Calculations on Sb substituting for Sn in V6SnGe (space group Pm-3) (1 in 4) with r2SCAN+SOC yield a density of states within about 0.4 eV of the Fermi level of 1.209 states/eV per atom.